First-principles data

orthorhombic ScTi₂O₅ (Cmcm) by r²SCAN → largest atomic moment 0.31 μB, magnetisation 0.00 T, lead of parallel spins over the best other order -4 meV per magnetic atom
In4SnSe4 (Pa-3) by r2SCAN0 → electronic permittivity 7.71, lowest optical vibration at Γ 38 cm⁻¹, highest vibration at Γ, with the longitudinal shift 230 cm⁻¹
tetragonal PaCl₄F (I4/m) by DD-RSH-CAM with spin-orbit coupling → theoretical band gap 6.33 eV
monoclinic NaMnCl₄ (C2/c), (403̄) slab by r2SCAN+rVV10 (remark: perhaps lowered by a distortion) → surface energy 0.21 J/m²
CaAlSiH (P3m1) by r2SCAN+rVV10 → net moment 0.00 μB per atom
orthorhombic GeS (Pnma) by HSE06+D3 → energy of formation -0.32 eV per atom [measured: formation enthalpy = -69 kJ/mol (298 K)]
Pb2Y2O7 (Fd-3m), (110) surface by r²SCAN → ionization potential 6.02 eV
orthorhombic MgGa₂SiN₄ (Pmn2₁), temperature: 300, grain: 20 by r2SCAN+rVV10 → lattice thermal conductivity along c at 300 K by the Boltzmann equation in r2SCAN 77.61 W/(m K)
NiSiO3 (C2/c) by HSE → free path beyond which half of the heat is carried at 300 K by the Boltzmann equation in HSE06 12.4 nm, share of the heat-carrying phonons' scattering that is by four-phonon collisions at 300 K by the Boltzmann equation in HSE06 13.9 %
orthorhombic BaIn₂Sb₄ (Pnma) by r²SCAN → lattice thermal conductivity along a at 300 K by the Boltzmann equation in r2SCAN 0.68 W/(m K), lattice thermal conductivity along b at 300 K by the Boltzmann equation in r2SCAN 1.32 W/(m K), lattice thermal conductivity along c at 300 K by the Boltzmann equation in r2SCAN 0.44 W/(m K), free path beyond which half of the heat is carried at 300 K by the Boltzmann equation in r2SCAN 15.8 nm, mean lattice thermal conductivity with one isotope of each element at 300 K by the Boltzmann equation in r2SCAN 0.82 W/(m K), share of the heat-carrying phonons' scattering that is by four-phonon collisions at 300 K by the Boltzmann equation in r2SCAN 12.3 % [measured: thermal conductivity = 1.7 W/(m K) (polycrystal, 298 K, ingot sample, total, approximate)]
tarbuttite (Zn₂(PO₄)(OH)) by r²SCAN → lattice thermal conductivity along a at 300 K by the Boltzmann equation in r2SCAN 3.98 W/(m K), lattice thermal conductivity along b at 300 K by the Boltzmann equation in r2SCAN 4.08 W/(m K), lattice thermal conductivity along c at 300 K by the Boltzmann equation in r2SCAN 3.10 W/(m K), free path beyond which half of the heat is carried at 300 K by the Boltzmann equation in r2SCAN 38.8 nm, mean lattice thermal conductivity with one isotope of each element at 300 K by the Boltzmann equation in r2SCAN 3.62 W/(m K), share of the heat-carrying phonons' scattering that is by four-phonon collisions at 300 K by the Boltzmann equation in r2SCAN 10.1 %
zinc-blende GaAs by HSEsol → net moment 0.00 μB per atom
Hg3TiS2F6 (P-3m1), (0001) surface by r2SCAN+U+rVV10 (remark: may be polar) → surface energy 0.42 J/m²
SiTeS (Ima2), temperature: 300 by r2SCAN+rVV10 → lattice thermal conductivity along c at 300 K by the Boltzmann equation in r2SCAN 0.50 W/(m K)
triclinic Li₃Ni₅O₁₀ (P1̄), temperature: 300 by Boltzmann equation in the hybrid HSE06 → mean width of the phonons, as a share of their frequency, at 300 K by the Boltzmann equation in HSE06 2.99 %, share of the lattice thermal conductivity that is tunnelling between modes at 300 K by the Boltzmann equation in HSE06 10.87 %
hexagonal VSe (P6₃/mmc) by r²SCAN → largest atomic moment 2.38 μB, magnetisation 0.00 T, lead of parallel spins over the best other order -240 meV per magnetic atom